Calculated properties

With DFT (r2SCAN), we obtain for Cs1 Np3 O12 Rb2 (R-3m) a mean Cs Bader volume of 31.4 Å^3, a mean Rb Bader volume of 30.6 Å^3, a mean Np Bader volume of 13.4 Å^3 and a mean O Bader volume of 16.9 Å^3.
Calculations on La2 S3 Y2 (C2/m) with r2SCAN+rVV10 yield a mean La Bader volume of 25.1 Å^3, a mean Y Bader volume of 24.4 Å^3 and a mean S Bader volume of 27.4 Å^3.
With r2SCAN+U+rVV10, we obtain for F8 Mo1 Sn2 (P-1) a mean Sn Bader volume of 21.2 Å^3, a mean Mo Bader volume of 10.5 Å^3 and a mean F Bader volume of 14.2 Å^3.
With r2SCAN+rVV10, we obtain for Au1 Cs2 Nb1 S4 (Fddd) a mean Cs Bader volume of 38.4 Å^3, a mean Au Bader volume of 24.7 Å^3, a mean Nb Bader volume of 13.8 Å^3 and a mean S Bader volume of 32.6 Å^3.
Calculations on Al1 Co2 Pr2 (Immm) with DFT (r2SCAN) yield a mean Pr Bader volume of 22.4 Å^3, a mean Co Bader volume of 21.2 Å^3 and a mean Al Bader volume of 17.7 Å^3.
With DFT (r2SCAN), we obtain for Ag1 Ba2 O6 Tl2 (C2/m) a mean Tl Bader volume of 21.1 Å^3, a mean Ag Bader volume of 13.6 Å^3, a mean Ba Bader volume of 23.7 Å^3 and a mean O Bader volume of 14.7 Å^3.
Calculations on Sc3Pt2Si3 (Cmcm) with DFT (r2SCAN) yield a mean Sc Bader volume of 11.0 Å^3, a mean Pt Bader volume of 25.1 Å^3 and a mean Si Bader volume of 17.8 Å^3.
With r2SCAN+rVV10, we obtain for C11H8Br3HgN3O (C2/m) a mean Hg Bader volume of 24.3 Å^3, a mean C Bader volume of 9.3 Å^3, a mean O Bader volume of 17.5 Å^3, a mean N Bader volume of 13.8 Å^3, a mean H Bader volume of 6.2 Å^3 and a mean Br Bader volume of 37.7 Å^3.